First-principles data

According to GGA-PBEsol, the (001) surface of Y6Ru5Ag (Immm) (14.3 Å film) has a surface energy of 1.75 J/m². According to HISS, a (112̄0)-oriented trigonal La₃Bi₂S surface (P3̄m1, No. 164) (d_slab = 6.7 Å) (remark: doubtful: it includes the strain energy of another functional's geometry) has a surface energy of 0.93 J/m². At the HSE level, the (001) facet of monoclinic hafnium oxide (HfO₂) (C2/m, No. 12) (d_slab = 8.1 Å) shows a surface energy of 1.42 J/m². According to GGA-PBEsol, a (112̄0)-oriented rhombohedral Zr₃N₂ surface (R3m, No. 160) (d_slab = 6.4 Å) has a surface energy of 2.34 J/m². At the HSE level, a (112̄0)-oriented trigonal BaMgAu₂Al₂ surface (P3̄m1, No. 164) (d_slab = 9.0 Å) (remark: doubtful: it includes the strain energy of another functional's geometry) shows a surface energy of 0.83 J/m². According to CHGNet 0.3.0 (machine-learned potential), a (101)-oriented tetragonal Nb₂Cu surface (I4/mcm, No. 140) (d_slab = 7.6 Å) has a surface energy of 1.71 J/m². At the r²SCAN level, the (11-20) surface of Ni2In3 (P-3m1) (8.7 Å film) shows a surface energy of 1.07 J/m². According to EAM (force field), a (110)-oriented tetragonal Pt₃Pd₂ surface (I4/mmm, No. 139) (d_slab = 5.8 Å) has a surface energy of 2.04 J/m². According to r²SCAN, a (100)-oriented orthorhombic Cd₃S₂Te surface (Imm2, No. 44) (d_slab = 6.4 Å) has a surface energy of 0.39 J/m². According to optB86b-vdW, a (100)-oriented tetragonal RuRh₂Pt surface (I4/mmm, No. 139) (d_slab = 7.6 Å) (remark: doubtful: it includes the strain energy of another functional's geometry) has a surface energy of 2.96 J/m². According to SevenNet-l3i5 (machine-learned potential), the (001) facet of orthorhombic strontium orthosilicate (Sr₂SiO₄) (Fddd, No. 70) (d_slab = 9.7 Å) has a surface energy of 0.69 J/m². According to r2SCAN+D3(BJ)-ATM, a (100)-oriented monoclinic SrTcO₃ surface (C2/m, No. 12) (d_slab = 12.2 Å) has a surface energy of 0.62 J/m². At the r2SCAN+SOC level, a (0001)-oriented hexagonal VIr₃ surface (P6₃/mmc, No. 194) (d_slab = 8.6 Å) shows a surface energy of 2.79 J/m². At the HSE level, a (101̄0)-oriented hexagonal Y₃Au₅ surface (P6̄2m, No. 189) (d_slab = 12.6 Å) (remark: doubtful: it includes the strain energy of another functional's geometry) shows a surface energy of 1.27 J/m². At the MACE-MPA-0 (machine-learned potential) level, the (101) surface of B11 TiAg (P4/nmm) (8.1 Å film) shows a surface energy of 1.46 J/m². At the GGA-PBEsol level, a (101̄1)-oriented rhombohedral Ta₅Nb₂Co₆ surface (R3̄m, No. 166) (d_slab = 4.2 Å) shows a surface energy of 3.19 J/m². According to HSE12s, a (111)-oriented cubic Sc₃Ga surface (Pm3̄m, No. 221) (d_slab = 10.0 Å) (remark: doubtful: it includes the strain energy of another functional's geometry) has a surface energy of 1.16 J/m². According to GGA-PBEsol, a (101)-oriented tetragonal Ti₃Ru₂ surface (P4/mmm, No. 123) (d_slab = 11.9 Å) has a surface energy of 2.94 J/m². At the r²SCAN level, a (112̄0)-oriented hexagonal RbY₂TlS₄ surface (P6̄m2, No. 187) (d_slab = 8.0 Å) shows a surface energy of 0.65 J/m². At the PET-OMat-S (machine-learned potential) level, a (110)-oriented tetragonal Fe₃Co₂Pd surface (P4/mmm, No. 123) (d_slab = 7.7 Å) shows a surface energy of 2.10 J/m². At the HSE level, a (100)-oriented monoclinic Rb₂Si₂Se₅ surface (C2/c, No. 15) (d_slab = 7.9 Å) (remark: doubtful: it includes the strain energy of another functional's geometry) shows a surface energy of 0.09 J/m². At the HSE level, a (100)-oriented tetragonal MgLaIrGe₂ surface (I4̄m2, No. 119) (d_slab = 8.3 Å) (remark: doubtful: it includes the strain energy of another functional's geometry) shows a surface energy of 1.30 J/m². At the r²SCAN level, a (010)-oriented orthorhombic Pd₃Ge surface (Pnma, No. 62) (d_slab = 3.9 Å) shows a surface energy of 1.62 J/m². At the HSE level, a (110)-oriented tetragonal TiWCr₂N₂ surface (P4mm, No. 99) (d_slab = 4.1 Å) (remark: doubtful: it includes the strain energy of another functional's geometry) shows a surface energy of 2.17 J/m². At the BEEF-vdW level, the (10-10) surface of SrSiV2O8 (P-3) (9.2 Å film) (remark: doubtful: it includes the strain energy of another functional's geometry) shows a surface energy of 0.72 J/m². At the HSE level, a (110)-oriented tetragonal AuCu₄ surface (I4/m, No. 87) (d_slab = 8.3 Å) (remark: doubtful: it includes the strain energy of another functional's geometry) shows a surface energy of 1.42 J/m². When Cu0.8Au0.2 (alloy) is measured, the mean surface energy is 1.16 J/m² (1123 K). At the MS0 level, the (0001) surface of Ru3Co (P63/mmc) (4.2 Å film) (remark: doubtful: it includes the strain energy of another functional's geometry) shows a surface energy of 2.62 J/m². According to CHGNet 0.3.0 (machine-learned potential), a (112̄0)-oriented trigonal In₂Al₂NP₃ surface (P3m1, No. 156) (d_slab = 7.7 Å) has a surface energy of 0.37 J/m². According to GGA-PBEsol, a (100)-oriented monoclinic Ta₄CS₅ surface (C2/m, No. 12) (d_slab = 14.6 Å) has a surface energy of 0.36 J/m². According to r²SCAN, a (100)-oriented tetragonal Au₂PdSn surface (I4̄m2, No. 119) (d_slab = 4.1 Å) has a surface energy of 0.91 J/m². According to HSE, the (311) facet of cubic copper germanide (Cu₃Ge) (Pm3̄m, No. 221) (d_slab = 6.6 Å) (remark: doubtful: it includes the strain energy of another functional's geometry) has a surface energy of 1.23 J/m². According to HISS, a (010)-oriented orthorhombic MoRhP surface (Pnma, No. 62) (d_slab = 3.9 Å) (remark: doubtful: it includes the strain energy of another functional's geometry) has a surface energy of 2.55 J/m².